Simulation summary

Q: What does OFR2 give for HfZr2C3 [P-3m1]?
A: The mass density is 8.59 g/cc and the density of states at the Fermi level is 0.14 per eV per atom.

Q: What does DFT (r2SCAN) give for CaMn3Ti4O12 [Im-3]?
A: The mass density is 4.64 g/cc, the ΔE vs. competing phases is 41 meV/atom and the cohesive energy is 6.17 eV per atom.

Q: What does DFT (r2SCAN) give for La3AlO6 [Cmc2_1]?
A: The mass density is 5.76 g/cc, the ΔE vs. competing phases is 23 meV/atom and the cohesive energy is 6.87 eV per atom.

Task: estimate the DFT (r2SCAN) result for EuAgF4 [I41/amd].
Answer: mass density 6.33 g/cc, ΔE vs. competing phases -2 meV/atom and cohesive energy 4.47 eV per atom

Task: estimate the DFT (r2SCAN) result for Ti2Ga [P6_3/mmc].
Answer: mass density 5.68 g/cc, ΔE vs. competing phases -6 meV/atom, cohesive energy 4.53 eV per atom and density of states at the Fermi level 0.70 per eV per atom

Task: estimate the DFT (r2SCAN) result for Ta2MnAl3 [R-3m].
Answer: mass density 9.05 g/cc, ΔE vs. competing phases -38 meV/atom, cohesive energy 5.35 eV per atom and density of states at the Fermi level 0.50 per eV per atom

Q: What does DFT (r2SCAN) give for ZnAlPS [R3m]?
A: The mass density is 3.17 g/cc and the cohesive energy is 3.55 eV per atom.

Q: What does DFT (r2SCAN) give for NaPbScO4 [Pmc2_1]?
A: The mass density is 6.32 g/cc, the ΔE vs. competing phases is 18 meV/atom and the cohesive energy is 4.96 eV per atom.

Q: What does DFT (r2SCAN) give for Ti [P6/mmm] (spin-unpolarized)?
A: The mass density is 4.67 g/cc, the cohesive energy is 4.68 eV per atom and the density of states at the Fermi level is 0.736 per eV per atom.
As measured, Ti (hcp, P63/mmc) has a cohesive energy of 468.92 kJ/mol. As measured, Ti (hexagonal, P63/mmc) has a density of 4508 kg/m³, or 4.508 g/cm³.

Task: estimate the DFT (r2SCAN) result for Fe5B6 [Cmmm].
Answer: mass density 6.62 g/cc, ΔE vs. competing phases 53 meV/atom, cohesive energy 5.67 eV per atom and density of states at the Fermi level 0.47 per eV per atom

Task: estimate the r²SCAN+rVV10 result for wurtzite ZnO [P6_3mc].
Answer: mass density 5.77 g/cc, ΔE vs. competing phases -954 meV/atom and cohesive energy 3.93 eV per atom
Experimentally, it has a density of 5.6 g/cm³ (zincite, synthetic) and a cohesive energy of 174 kcal/mol, or 3.77 eV per atom.

Q: What does DFT (r2SCAN) give for Li3BiZn2O6 [C2/m]?
A: The mass density is 6.29 g/cc, the ΔE vs. competing phases is 18 meV/atom and the cohesive energy is 3.89 eV per atom.